Q: What does r2SCAN give for TaVC [P3m1]?
A: The hyperbolic bandwidth is 0.00 eV, the C* value in CIELAB colour space is 1, the CIELAB lightness is 77, the a* (+ red, − green) is -1, the color coordinate b* is 1 and the lowest of the three principal plasma energies is 2.85 eV.

Task: estimate the r2SCAN result for NdNiGe2 [Cmcm].
Answer: hyperbolic bandwidth 0.00 eV, C* value in CIELAB colour space 1, CIELAB lightness 74, a* (+ red, − green) 1, color coordinate b* 0.0 and lowest of the three principal plasma energies 3.52 eV

Q: What does r2SCAN give for Cu3Be [P4/mmm]?
A: The hyperbolic bandwidth is 0.00 eV, the C* value in CIELAB colour space is 11, the CIELAB lightness is 91, the a* (+ red, − green) is 3, the color coordinate b* is 10 and the lowest of the three principal plasma energies is 8.46 eV.

Task: estimate the r²SCAN+rVV10 result for Na13Cd2 [P-1].
Answer: hyperbolic bandwidth 0.00 eV, C* value in CIELAB colour space 1, CIELAB lightness 96, a* (+ red, − green) 0.00, color coordinate b* 1 and lowest of the three principal plasma energies 4.04 eV

Task: estimate the r2SCAN result for Mo3S3Br [R-3].
Answer: hyperbolic bandwidth 0.00 eV, C* value in CIELAB colour space 3, CIELAB lightness 69.2, a* (+ red, − green) 2, color coordinate b* -2 and lowest of the three principal plasma energies 1.44 eV

Task: estimate the r2SCAN result for Y2AuSi3 [Fmmm].
Answer: hyperbolic bandwidth 0.00 eV, C* value in CIELAB colour space 5, CIELAB lightness 77, a* (+ red, − green) -1, color coordinate b* 5 and lowest of the three principal plasma energies 2.86 eV

Q: What does r²SCAN+rVV10 give for LaVGe3 [P63/mmc]?
A: The hyperbolic bandwidth is 0.00 eV, the C* value in CIELAB colour space is 1, the CIELAB lightness is 80, the a* (+ red, − green) is 1, the color coordinate b* is 1 and the solar absorptance α_s (flat surface) is 45 %.

Q: What does r2SCAN give for A15 Mo3Sn [Pm-3n]?
A: The hyperbolic bandwidth is 0.00 eV, the C* value in CIELAB colour space is 3, the CIELAB lightness is 82.4, the a* (+ red, − green) is -3, the color coordinate b* is 1 and the lowest of the three principal plasma energies is 5.38 eV.

Task: estimate the r2SCAN result for Fe3Pd8 [I4/mmm].
Answer: hyperbolic bandwidth 0.00 eV, C* value in CIELAB colour space 3, CIELAB lightness 85, a* (+ red, − green) 0.00, color coordinate b* 3 and lowest of the three principal plasma energies 4.96 eV

Task: estimate the r2SCAN result for Co3Ni [Pm-3m].
Answer: hyperbolic bandwidth 0.00 eV, C* value in CIELAB colour space 4, CIELAB lightness 81, a* (+ red, − green) 4, color coordinate b* 1 and lowest of the three principal plasma energies 7.22 eV

Q: What does r2SCAN give for SrYCu10 [Pmmm]?
A: The hyperbolic bandwidth is 0.00 eV, the C* value in CIELAB colour space is 8, the CIELAB lightness is 81.8, the a* (+ red, − green) is 3, the color coordinate b* is 7 and the lowest of the three principal plasma energies is 3.89 eV.

Task: estimate the r2SCAN result for Mg2IrAl [F-43m].
Answer: hyperbolic bandwidth 0.00 eV, C* value in CIELAB colour space 5, CIELAB lightness 67, a* (+ red, − green) 2, color coordinate b* -4 and lowest of the three principal plasma energies 6.60 eV

Task: estimate the r²SCAN+rVV10 result for In4Bi3As [P-43m].
Answer: hyperbolic bandwidth 0.00 eV, C* value in CIELAB colour space 0.0, CIELAB lightness 68, a* (+ red, − green) 0.00, color coordinate b* 0.0 and solar absorptance α_s (flat surface) 57 %

Q: What does r²SCAN+rVV10 give for Ca3LaIn4 [R-3m]?
A: The hyperbolic bandwidth is 0.00 eV, the C* value in CIELAB colour space is 1, the CIELAB lightness is 83, the a* (+ red, − green) is -1, the color coordinate b* is -1 and the lowest of the three principal plasma energies is 4.31 eV.

Q: What does r2SCAN give for Fe2TiGa [Fm-3m]?
A: The hyperbolic bandwidth is 0.00 eV, the C* value in CIELAB colour space is 6, the CIELAB lightness is 77.8, the a* (+ red, − green) is 2, the color coordinate b* is 6 and the lowest of the three principal plasma energies is 4.17 eV.

Task: estimate the r2SCAN result for A15 Nb3Si [Pm-3n].
Answer: hyperbolic bandwidth 0.00 eV, C* value in CIELAB colour space 5, CIELAB lightness 80, a* (+ red, − green) -2, color coordinate b* 4 and lowest of the three principal plasma energies 4.00 eV

Q: What does r²SCAN+rVV10 give for La2InSb4 [P-4m2]?
A: The hyperbolic bandwidth is 0.00 eV, the C* value in CIELAB colour space is 5, the CIELAB lightness is 72.7, the a* (+ red, − green) is -3, the color coordinate b* is -5 and the lowest of the three principal plasma energies is 1.52 eV.

Q: What does r²SCAN+rVV10 give for NbFeSi [Pnma]?
A: The hyperbolic bandwidth is 0.00 eV, the C* value in CIELAB colour space is 3, the CIELAB lightness is 77, the a* (+ red, − green) is 0.00, the color coordinate b* is 3 and the lowest of the three principal plasma energies is 2.38 eV.

Task: estimate the r²SCAN+rVV10 result for Y4ZnTe3 [Cmmm].
Answer: hyperbolic bandwidth 0.00 eV, C* value in CIELAB colour space 7, CIELAB lightness 60.8, a* (+ red, − green) 6, color coordinate b* 3 and lowest of the three principal plasma energies 2.23 eV

Q: What does r²SCAN+rVV10 give for WRu3 [P-6m2]?
A: The hyperbolic bandwidth is 0.00 eV, the C* value in CIELAB colour space is 4, the CIELAB lightness is 85, the a* (+ red, − green) is 2, the color coordinate b* is -4 and the lowest of the three principal plasma energies is 6.51 eV.

Q: What does r2SCAN give for Sc4Zn [I4/mmm]?
A: The hyperbolic bandwidth is 0.00 eV, the C* value in CIELAB colour space is 1, the CIELAB lightness is 73, the a* (+ red, − green) is 1, the color coordinate b* is 1 and the lowest of the three principal plasma energies is 2.54 eV.

Task: estimate the r2SCAN result for Zr2ZnN [Cmcm].
Answer: hyperbolic bandwidth 0.00 eV, C* value in CIELAB colour space 3, CIELAB lightness 78.3, a* (+ red, − green) 3, color coordinate b* 1 and lowest of the three principal plasma energies 2.35 eV

Task: estimate the r2SCAN result for CaHg2Bi [I4/mmm].
Answer: hyperbolic bandwidth 0.00 eV, C* value in CIELAB colour space 2, CIELAB lightness 85, a* (+ red, − green) -1, color coordinate b* 1 and lowest of the three principal plasma energies 5.05 eV

Task: estimate the r2SCAN result for Ta3SiC [Cmcm].
Answer: hyperbolic bandwidth 0.00 eV, C* value in CIELAB colour space 4, CIELAB lightness 76.6, a* (+ red, − green) 4, color coordinate b* 1 and lowest of the three principal plasma energies 3.23 eV